Al3Ru2Ca (P4/mmm, no. 123)
functional: PBEsol
lowest zone-center optical phonon frequency (negative if imaginary): 99.17 1/cm

NiTaSi (F-43m, no. 216), 10 GPa
functional: HSE12s
lowest zone-center optical phonon frequency (negative if imaginary): 261.1 1/cm

LaHS2 (P21/m, no. 11), uniaxial [100] strain of -1%
functional: LDA
computed bandgap energy: 2.33 eV

In5P2AsNSb (Cm)
functional: r²SCAN
V/N: 25.4 A^3/atom

ordered In2.5Ga0.5S4 (I-4, no. 82), 6 GPa
functional: r²SCAN
computed bandgap energy: 0.00 eV

AuCu2Sn (I-4m2)
functional: PET-OMat-S (machine-learned potential)
V/N: 16.2 A^3/atom

CoTa8Si3 (P422, no. 89)
functional: HSE06
lowest zone-center optical phonon frequency (negative if imaginary): 94.03 1/cm

NiPt2Fe (P4/mmm)
functional: TM
remark: doubtful: it includes the strain energy of another functional's geometry
mixing energy relative to Ni3Fe and Pt3Fe in the Pm-3m structure: -48.00 meV per atom

MoTiP (Pmmn, no. 59)
functional: rVV10
density of states N(E) averaged over approximately EF ± 0.2 eV: 0.667 states/eV per atom

Zn2Cd2Se3Te (R3m, no. 160)
functional: PET-OMAD-S (machine-learned potential)
G_Hill: 18.84 GPa
aggregate Young's modulus Y (VRH): 50.53 GPa
stiffness matrix element C11: 81.96 GPa
stiffness matrix element C12: 39.09 GPa
stiffness matrix element C13: 35.48 GPa
stiffness matrix element C33: 92.27 GPa

half-Heusler ScPtSb (F-43m)
functional: PBEsol
hole effective mass mh* harmonically averaged over directions: 0.226 mₑ

Mg4PbSe5 (Imm2, no. 44)
functional: HLE17
average electron effective mass: 0.97 mₑ